scalar-relativistic Hartree-Fock gives the isolated neutral Ag–Ir diatomic system (pair energy minus the sum of the isolated-atom energies, lowest state found) (remark: not checked against measurements) a V(r = 0.4 Å) of 8069.4 eV, a V(r = 0.45 Å) of 5587.0 eV, a V(r = 0.5 Å) of 3980.7 eV, a V(r = 0.6 Å) of 2176.2 eV, a V(r = 0.7 Å) of 1249.9 eV and a V(r = 0.8 Å) of 729.3 eV.